RbUO<sub>3</sub> (rubidium uranium oxide) [Pm-3m]; r²SCAN+U; specific heat at constant volume at 298 K 0.293 kJ/(kg K)
phosphorus(V) bromide (PBr<sub>5</sub>) [Pbcm]; r²SCAN+rVV10; specific heat at constant volume at 298 K 0.323 kJ/(kg K)
Co<sub>2</sub>Ba<sub>2</sub>ClF<sub>7</sub> [P2<sub>1</sub>/m]; r²SCAN+U; specific heat at constant volume at 298 K 0.479 kJ/(kg K)
SrFeF<sub>5</sub> (strontium iron fluoride) [C2/c]; r²SCAN+U; specific heat at constant volume at 298 K 0.631 kJ/(kg K)
BaMnGaF7 [C2/c]; r²SCAN+U; specific heat at constant volume at 298 K 0.543 kJ/(kg K)
RuO<sub>5</sub>S [C2/c]; r2SCAN; specific heat at constant volume at 298 K 0.525 kJ/(kg K)
LiMnO4·3H2O [P63mc]; r²SCAN+rVV10; specific heat at constant volume at 298 K 1.21 kJ/(kg K)
lithium zinc orthosilicate (Li<sub>2</sub>ZnSiO<sub>4</sub>) [P2<sub>1</sub>/c]; r2SCAN; specific heat at constant volume at 298 K 0.793 kJ/(kg K)